We ran r²SCAN+rVV10 on Pbca-phase ZrO2:Y (Y on 6.25% of cation sites) with compensating vacancies on 1.56% and further uncompensated vacancies on 1.56% of O sites (cell and ions relaxed to zero stress, single Zr30Y2O62 SQS cell) (remark: not checked against measurements) and found that its E − E_Pca2_1 is -8.3 meV per formula unit.